DFT results

L12 NiPt3 (space group Pm-3m) / SCAN / density of states within about 0.4 eV of the Fermi energy 1.056 states/eV per atom / largest atomic spin magnetic moment 1.073 μB